crystal  space group  theory  result
TiRuGa  I4mm  r²SCAN  d_NN(Ti–Ru) 2.63 Å; d_NN(Ru–Ga) 2.66 Å
Ba2PuO2(PO4)2  C2/m  r2SCAN+U  d_NN(P–O) 1.52 Å; d_NN(Pu–O) 1.75 Å; d_NN(Ba–O) 2.67 Å
TiF  R-3m  r2SCAN+U+rVV10  d_NN(Ti–F) 2.11 Å
LiYb2InGe2  Pnma  r²SCAN  d_NN(Li–Ge) 2.66 Å; d_NN(In–Ge) 2.77 Å; d_NN(Yb–Ge) 3.03 Å
Ba8Pd3Pt2  C2/m  r²SCAN  d_NN(Ba–Pt) 3.10 Å; d_NN(Ba–Pd) 3.13 Å
AuSi  C2/m  r²SCAN  closest Si–Si contact distance 2.38 Å; d_NN(Au–Si) 2.45 Å
C13H13N5S  P-1  r2SCAN+rVV10  d_NN(H–N) 1.04 Å; d_NN(C–H) 1.08 Å; d_NN(C–N) 1.15 Å; d_NN(C–S) 1.63 Å
ScZr5In3  P63/mcm  r²SCAN  d_NN(Zr–In) 2.91 Å; closest Sc–Sc contact distance 3.04 Å; closest Zr–Zr contact distance 3.04 Å
La4AlGe3  Pmm2  r²SCAN  d_NN(Al–Ge) 2.62 Å; closest Ge–Ge contact distance 2.67 Å; d_NN(La–Ge) 3.19 Å; d_NN(La–Al) 3.23 Å
Mo3NiPtN  P213  r²SCAN  d_NN(Mo–N) 2.09 Å; d_NN(Ni–Pt) 2.52 Å
CoV2O6  Amm2  r2SCAN+U  d_NN(V–O) 1.57 Å; d_NN(Co–O) 1.96 Å
SrW8O24  I-42m  r2SCAN+U  d_NN(W–O) 1.79 Å; d_NN(Sr–O) 2.66 Å
L12 Ag3Au  Pm-3m  r²SCAN  closest Ag–Ag contact distance 2.90 Å; d_NN(Ag–Au) 2.90 Å
Cs3LiCe2Te6  C2/m  r2SCAN+rVV10  d_NN(Ce–Te) 3.09 Å; d_NN(Li–Te) 3.14 Å; d_NN(Cs–Te) 3.77 Å
AuCr4S8  F-43m  r²SCAN  d_NN(Cr–S) 2.35 Å; d_NN(Au–S) 2.38 Å
K2Tl2SnBr6  C2/m  r2SCAN+rVV10  d_NN(Sn–Br) 2.99 Å; d_NN(K–Br) 3.24 Å; d_NN(Tl–Br) 3.28 Å
KPb2AcCl8  Pmmm  r2SCAN+rVV10  d_NN(Pb–Cl) 2.83 Å; d_NN(Ac–Cl) 2.98 Å; d_NN(K–Cl) 3.11 Å
CeScCl5  P21/m  r2SCAN+U  d_NN(Sc–Cl) 2.64 Å; d_NN(Ce–Cl) 2.85 Å
Mn2Al5  C2/m  r²SCAN  d_NN(Mn–Al) 2.65 Å
TiMnRuSn  I-4m2  r²SCAN  d_NN(Mn–Sn) 2.74 Å; d_NN(Ti–Mn) 2.74 Å; d_NN(Ti–Ru) 2.74 Å
BaPdSi  P21/c  r²SCAN  d_NN(Pd–Si) 2.37 Å; d_NN(Ba–Pd) 3.14 Å
SrAg2GaAl  P4/nmm  r²SCAN  d_NN(Ag–Al) 2.62 Å; d_NN(Ag–Ga) 2.68 Å; d_NN(Sr–Ag) 3.42 Å
Sc3PdS  Cmcm  r²SCAN  d_NN(Sc–S) 2.54 Å; d_NN(Sc–Pd) 2.71 Å
Ba2BiTaS6  C2/m  r2SCAN+rVV10  d_NN(Ta–S) 2.44 Å; d_NN(Bi–S) 2.74 Å; d_NN(Ba–S) 3.11 Å